## amorphous InGaZnO4 of low density (5.24 g/cm³), O atom (bonded to 2 In and 2 Zn; 3.84 Å from the defect) at interstitial H (charge +1; as a hydroxyl; nearest metals In at 2.6 Å, In at 2.6 Å, In at 2.9 Å, Ga at 3.1 Å and In at 3.1 Å)
HSE06 on r2SCAN geometries results
remark: such values missed their lab check; a learned potential made the glass; the sign means little, as η is near 1
¹⁷O quadrupolar coupling constant C_Q: 1.85 MHz